First-principles data

Within HSE06 + one-dimensional multiphonon theory, the W_Hf–Si_Hf complex in monoclinic hafnium oxide (total spin moment of 1 μB in the +1 charge state and 2 μB in the 0 charge state, with a metastable structure in the +1 charge state) (remark: the carrier changes its orbital on the way; other routes probably dominate; such values missed their lab check badly, and real capture can be far faster) is found to have a direct multiphonon electron capture cross-section at 300 K, charge state +1 of 1.1e-22 cm², a direct multiphonon electron capture cross-section at 150 K, charge state +1 of 4.3e-23 cm², a direct multiphonon electron capture cross-section at 450 K, charge state +1 of 4.7e-22 cm², a nonradiative electron capture coefficient at 300 K, direct multiphonon emission, for a center initially in charge state +1 of 1e-15 cm³/s and an activation energy of the electron capture cross-section near 300 K, charge state +1 of 0.07 eV.
Within DD-r²SCAN + one-dimensional multiphonon theory with HSE06 coupling, interstitial C next to interstitial O in 4H-SiC (P63mc) (net spin 0 μB at charge 0 and 1 μB at charge -1, in a metastable form at charge 0) (remark: other routes probably dominate; such values missed their lab check badly, and real capture can be far faster) is found to have a direct NMP hole capture cross section, 300 K, charge state -1 of 2.3e-20 cm².
The C_i–Sn_Si complex in diamond cubic silicon (Fd-3m) (M_tot = 1 μ_B at q = +1, M_tot = 0 μ_B at q = 0) was studied in r²SCAN + one-dimensional multiphonon theory with HSE06 coupling (remark: from an extrapolated curve; other routes probably dominate; such values missed their lab check badly, and real capture can be far faster), where its direct multiphonon electron capture cross-section at 300 K, charge state +1 equals 7.1e-22 cm² and its direct NMP hole capture cross section, 300 K, charge state 0 equals 8.8e-15 cm².
The V_Zn–Sn_Ga complex in IGZO (InGaZnO4) (P2/m) (cation-ordered cell, M = 1 μB at charge +2, M = 0 μB at charge +1) was studied in r²SCAN + one-dimensional multiphonon theory with HSE06 coupling (remark: one charge is never the lowest (negative U); from an extrapolated curve; other routes probably dominate; such values missed their lab check badly, and real capture can be far faster), where its direct multiphonon electron capture cross-section at 300 K, charge state +2 equals 7.8e-15 cm².
Within DD-r²SCAN + one-dimensional multiphonon theory with HSE06 coupling, Pt on Al's site in α-Al2O3 (R-3c) (net spin 2 μB at charge -1 and 1 μB at charge -2) (remark: one charge is never the lowest (negative U); from an extrapolated curve; other routes probably dominate; such values missed their lab check badly, and real capture can be far faster) is found to have a direct multiphonon electron capture cross-section at 300 K, charge state -1 of 5.3e-20 cm².